Calculated properties

1. trigonal TaSnS2Se2 (P-3m1), substitutional N impurity at the S site (N(S)), 1 in 8: PET-OMat-S (machine-learned potential) (remark: doubtful: it includes the strain energy of another functional's geometry) substitution energy E_sub 2.04 eV
2. YB2C (Pbam), N substituting for B (next to 1 B and 2 C), 1 in 16: r2SCAN substitution energy E_sub 1.75 eV